compound & case & theory & shortest Ag–Cu interatomic distance [Å] & Bader charge q$_B$ of the Ag impurity [e] & segregation-induced normal expansion of the grain boundary, relative to the undecorated boundary [Å] \\
\hline
Ag at the Σ3 (112)[1-10] symmetric tilt grain boundary in fcc Cu & substituting for Cu, 1.6 solute atoms per nm² & r2SCAN meta-GGA & 2.54 & -0.10 & 0.12 \\